First-principles data

We ran r2SCAN+rVV10 on HgCdSeS(01-18) (R3m, no. 160) (terminated by HgSe (out of HgCdSeS) over HgCdSeS, from the bulk band edges) and found that its ionisation energy is 5.78 eV. When TaNi3Pt4(114) (I4/mmm, no. 139) (terminated by TaNi3Pt4 over TaNi3Pt4) is calculated with DFT (r2SCAN), the isotropic surface stress f (tensile positive) is 2.9 N/m. We ran r2SCAN with HSE06 band edges on V_S in Ag3Cu3P2S8 (P1, no. 1) (site 1a at 0.4 0.5 0.78, in the growth that favours it most) (remark: further charges may be stable) and found that its E_form (EF at midgap) is 0.74 eV. We ran PBE0 on a La_Al-V_Al pair in alpha-Al2O3 (remark: La_Al–v_Al(+2) can rearrange into a lower defect; the host may rearrange around La_Al–v_Al(+2); La_Al–v_Al(0) can rearrange into a lower defect; the host may rearrange around La_Al–v_Al(0); La_Al–v_Al can rearrange into a lower defect) and found that its E(2+/0) - E_VBM is 0.91 eV. We ran r2SCAN+rVV10 on a chemically disordered alloy of Cd0.743Mg0.257Te (F-43m, no. 216) and found that its formation enthalpy is -0.65 eV atom⁻¹. When a Sr_Hf-Y_Hf pair in ferroelectric orthorhombic HfO2 is calculated with PBE0, the pairing energy (positive means attraction) for Sr_Hf⁰ + Y_Hf⁻ → (Sr_Hf-Y_Hf)⁻ is 0.19 eV and the pairing energy (positive means attraction) for Sr_Hf²⁻ + Y_Hf⁻ → (Sr_Hf-Y_Hf)³⁻ is -0.31 eV. When the (201) surface of Gd2Mo3O12 (P-421m) (ending in O (out of 3 O) over O, O, Gd, 2 O (out of 3 O) and O) is calculated with DFT (r2SCAN), the surface relaxation Δz of the outer O atoms (relative to the slab center, outward positive) is 0.00 Å. When manganese dissolved at low concentration in Nb2PdS6 (C2/m, no. 12) is calculated with r2SCAN+rVV10 (remark: it replaces Pd; with a chemical potential of -0.91 eV for the replaced atom), the enthalpy of dissolution of the solute from its elemental form is -1.59 eV. We ran DFT (r2SCAN) on a S_O-S_O pair in monoclinic Ga2O3 and found that its E(2+/0) - E_VBM is 1.24 eV. When Sc6AsS4(130) (Cmcm, no. 63) (terminated by a half layer of ScAs over Sc) is calculated with DFT (r2SCAN), the surface energy σ is 0.79 J/m^2. We ran hybrid DFT (HSE06) on a chemically disordered alloy of Ag0.75Cu1.25ZnSiS4 (Pc, no. 7) and found that its calculated band gap including spin-orbit coupling is 2.94 eV and its calculated band gap bowing parameter is 0.47 eV. When the (100) surface of SrCaZnAs2 (Cmc21) (ending in SrCaZnAs2 over SrCaZnAs2, from the bulk band edges) is calculated with hybrid DFT (HSE06), the conduction band minimum below the vacuum level is 2.71 eV.